oxygen vacancy in 4:1:1 amorphous In-Ga-Zn oxide (In:Ga:Zn cation ratio), N = 174 atoms, sample 2; DD-PBE0 (remark: a learned potential made the glass; not checked against measurements; corrected for the glass's own relaxation); energy separation EC − ET for the +2/0 transition between the lowest-energy sites of the two charge states -0.02 eV